{"compound": "monoclinic YCu₂O₄", "space_group": "C2/c", "system": "Ag incorporated on the Cu sublattice (AgCu), 1-in-8 replacement", "method": "r²SCAN", "density of electronic states g(E) within roughly 0.4 eV on either side of the Fermi level [states/eV per atom]": 0.155, "spin polarization near E_F [%]": 57.60, "net μ_spin per cell [μB]": 4, "largest single-site spin moment (m_max) [μB]": 0.582}
{"compound": "Y3Ge2Si2", "space_group": "P-1", "method": "r²SCAN", "density of electronic states g(E) within roughly 0.4 eV on either side of the Fermi level [states/eV per atom]": 0.390}
{"compound": "cubic V₇Rh", "space_group": "Im-3m", "system": "neutral vacancy on the vanadium sublattice (v(V)) (next to 2 Rh and 6 V), simulation box of 32 atoms", "method": "GGA-PBEsol", "density of electronic states g(E) within roughly 0.4 eV on either side of the Fermi level [states/eV per atom]": 1.237}
{"compound": "trigonal IrPd₂Te₆", "space_group": "P-31m", "method": "BEEF-vdW", "density of electronic states g(E) within roughly 0.4 eV on either side of the Fermi level [states/eV per atom]": 0.428}